Computed values

- Sr₂MgPt₃Ga₄ (#115): r2SCAN magnitude of the Mg quadrupole coupling constant 1.25 MHz, highest pure quadrupole resonance frequency of magnesium 0.376 MHz
- Cu2MnSnSe3S (Cm): r2SCAN magnitude of the S quadrupole coupling constant 17.6 MHz, highest pure quadrupole resonance frequency of sulfur 8.81 MHz